formula  symmetry  system  functional  remark  result
the reaction MoF6* → MoF5* + F* on Si-terminated tetragonal MoSi2(112) precovered with 14.5 F per nm²  -  1.24 nm² cell  rev-vdW-DF2  this method missed its lab check on clean surfaces' barriers; the layer has a lower arrangement that the search missed; the surface itself rearranges; counts from the reactant's rearranged layer; the top may be too high, as its layer is in a higher form than the reactant's; may include a further rebuilding of the surface; any barrier to entering the layer is left out; no saddle was found on the path  maximum energy along the proposed reaction path, relative to the gas-phase reactant -0.32 eV
5-fold site on the ScF3(100) surface  -  top Sc atom (originally bonded to 5 F) carrying 1 acnac (the surface has 1 F fewer; acnac = 4-iminopent-2-en-2-olate), cell area 1.62 nm²  r²SCAN+rVV10  includes a rearrangement of the surface  q_Bader(Sc) 2.26 e; sum of the Bader charges of the ligands -0.59 e; outward relaxation of the Sc atom -0.05 angstrom; minimum bond length of the Sc atom to the surface 1.98 angstrom; no. of Sc-surface bonds left 5
rock-salt PbSe  Fm-3m, cubic  Ag interstitial (Ag_i), under the most favourable growth conditions for the dopant, Δμ_Ag = 0 eV relative to the elemental phase  r²SCAN+rVV10 with HSE06 band edges + a hydrogenic model with r²SCAN's band mass  a lower state may be missing; not checked against measurements  formation energy in the 0 charge state with the Fermi level at the valence band maximum 1.44 eV
AlCTi2  P63/mmc, hexagonal  vacancy-mediated migration of Cr, Al-site substitutional–vacancy pair, vacancy also on the Al site  r2SCAN  -  transition-state chromium magnetic moment 3.56 μ_B; defect relaxation volume in the saddle-point configuration 2.5 Å³; minimum Cr-Al distance at the transition state 2.85 angstrom; minimum Cr-Ti distance at the transition state 2.86 angstrom
SeZn  -  complex formed by Cl on the Se site and N on the Se site (Cl_Se–N_Se), defect charge of 0  r2SCAN  -  ⟨q_Bader⟩ over 4 Se atoms at 5.2 Å from the defect centre -0.82 e; Bader charge of one Se atom 6.0 Å from the defect center -0.81 e
amorphous InGaZnO4 capped with amorphous Al2O3  -  O atom (bonded to 3 Al at 1.77 to 1.97 Å; 4.0 Å into the amorphous Al2O3 from the interface) in a stack  HSE06 ΔSCF  atoms' shifts narrowly missed their lab check; one small model of the interface  core-level shift (CLS) of O 1s from its mean binding energy at interior sites of the amorphous Al2O3 0.55 eV
AlN  -  complex formed by Si on the Al site and a missing N atom (Si_Al–v_N), net spin moment: 0 μB for charge +2, 1 μB for charge +1  r2SCAN  the pair isn't bound at some charges; from an extrapolated curve; such barriers missed their lab check, and real ones can be far lower  classical barrier to electron trapping by the defect in charge state +2, from configuration-coordinate curves 0.62 eV
β-phase Si3N4 (0001) surface with areal densities of 6.0 NH2/nm² and 6.0 NH/nm²  -  band of the rock of NH2 bonded to Hf and Si (mixed with the twist of NH2 bonded to Hf and Si; one mode per cell) at the reacting site after the step N-H* + HfCl4 → N-HfCl3* + HCl, simulation cell of 1.5 nm²  r²SCAN+rVV10  such values missed their lab check in r2SCAN+rVV10; the product may have lower forms  harmonic vibrational frequency 852 cm⁻¹